DFT results

At the HISS level, Au substituting for Ag in WPd2Ag [P4/mmm] (25% Au) shows a density of states within about 0.4 eV of the Fermi level of 0.412 states/eV per atom. At the r2SCAN+rVV10 level, Y2IrSi2 [C2/m] shows a density of states within about 0.4 eV of the Fermi level of 0.554 states/eV per atom. At the N12 level, the (110) surface of V2CrCo [P4/mmm] (6.1 Å film) shows a net magnetic moment of 0.13 μB/atom. According to DFT (PBEsol), neutral interstitial Se (Se(i)) in Y8P3Se4S [R-3m] (pure-element reservoirs, 32-atom supercell) has a formation energy of 2.72 eV. At the SevenNet-l3i5+D3(BJ) (machine-learned potential) level, Sn3GeSe4S4 [P1] shows a bulk modulus of 15 GPa. At the r2SCAN-L level, BeMgGe2P3Sb [P1] shows a volume of 21.5 Å³/atom. According to DFT (PBEsol), Na substituting for Ca in CaNbO3 [R3c] (1 in 6) has a density of states within about 0.4 eV of the Fermi level of 0.281 states/eV per atom. According to HSE06 hybrid DFT, AuAgCs2Cl4F2 [Fmmm] has a volume of 29.3 Å³/atom. According to r2SCAN meta-GGA, Sn substituting for Pt in PtCu3 [Pm-3m] (1 in 8) has a lattice constant a of 3.699 Å, a mean distance from the doped site to its 12 nearest neighbours of 2.658 Å and a change in volume per atom of 1.259 %. According to HSE12s, the (110) Hf4CN3 surface [P4/mmm] (4.5 Å thick film) (remark: doubtful: it includes the strain energy of another functional's geometry) has a surface energy of 1.80 J/m2. At the AM05 level, NbTiHf2Si8 [C222] shows a density of states within about 0.4 eV of the Fermi level of 0.271 states/eV per atom. According to HSE06 hybrid DFT, the (11-20) AlZnSbTe surface [R3m] (4.3 Å thick film) has a mean distance to the nearest neighbour of 2.603 Å, a distance between the film's outermost nuclei of 2.825 Å and a shortest distance between two atoms of 2.591 Å.